formula; case; functional; remark; ¹⁷O NMR quadrupolar coupling parameter C_Q [MHz]; asymmetry parameter of the nuclear quadrupole interaction
amorphous InGaZnO4 with a low mass density of 4.75 g cm⁻³; O atom (bonded to 1 In and 2 Ga at 1.85 to 2.12 Å), no defects, quench #4; DFT (r2SCAN); "such values missed their lab check; a learned potential made the glass"; 5.50; 0.45